DFT results

We ran hybrid DFT (HSE06) on stannite copper cadmium germanium selenide and found that its net spin moment is 0.0 μB/atom. We ran DFT (r2SCAN) on Na4MgCr3O12 (space group Ia-3) and found that its net spin moment is 0.0 μB/atom. We ran r²SCAN+rVV10 on triclinic Cl4 F4 Si3 (space group P1, no. 1) and found that its net spin moment is 0.0 μB/atom. When monoclinic Cs1 H2 O3 Sb1 (space group P2₁/m, no. 11) is calculated with hybrid DFT (HSE06), the net spin moment is 0.0 μB/atom. When monoclinic Be1 F4 O4 P2 (space group C2, no. 5) is calculated with DFT (r2SCAN), the net spin moment is 0.0 μB/atom. We ran hybrid DFT (HSE06) on trigonal Li3 Sb2 Y1 (space group P3̄m1, no. 164) and found that its net spin moment is 0.0 μB/atom. When cubic TiBe₂ (titanium diberyllide) (space group Fd3̄m, no. 227) is calculated with DFT (r2SCAN), the net spin moment is 0.4 μB/atom. We ran DFT (PBE) on cubic La6 Sb1 Sn1 (space group Fm3̄m, no. 225) and found that its net spin moment is 0.0 μB/atom. When rhombohedral Cd1 Lu1 Pd2 Sb2 (space group R3m, no. 160) is calculated with DFT (r2SCAN), the net spin moment is 0.0 μB/atom. When KZn4Sb3O12 (space group R3) is calculated with DFT (r2SCAN), the net spin moment is 0.0 μB/atom. We ran r²SCAN+rVV10 on tetragonal H4 Na4 Rh1 (space group I4/m, no. 87) and found that its net spin moment is 0.0 μB/atom. We ran hybrid DFT (HSE06) on monoclinic Li5 O5 Sb1 (space group C2/m, no. 12) and found that its net spin moment is 0.0 μB/atom.